Compound  Space group  Method  Result
RaCdO<sub>2</sub>  No. 140  r²SCAN  volume 19.1 Å³ per atom
Ag<sub>3</sub>CuTeS  No. 109  HSE06+D3  energy of formation -0.08 eV per atom